1. La3Pt7Pd2 (space group R-3m): SG4 calculated electronic band gap 0.0 eV
2. intermetallic Mn2Fe3Pt2Ni (space group Pmm2, no. 25), P = 9 GPa: HSE (remark: not the ground state; doubtful: it relaxed to a cell whose proportions differ from the given one's by over 8%) calculated electronic band gap 0.0 eV
3. C2HgN2 (space group I-42d), +3% shear strain between [110] and [001]: r²SCAN+D3(BJ) calculated electronic band gap 4.9 eV
4. ordered Ag2Si0.5Ge0.5S3 (space group Cm, no. 8), P = 6 GPa: LDA calculated electronic band gap 1.0 eV